Computed values

| formula | symmetry | system | method | photoluminescence linewidth at room temperature for recombination of a conduction-band electron with the defect in charge state 0 [eV] |
|---|---|---|---|---|
| orthorhombic BeSeO3·H2O | P212121 | N substituting for O, 4a (0.09, 0.09, 0.08) | r2SCAN with HSE06 band edges | 0.99 |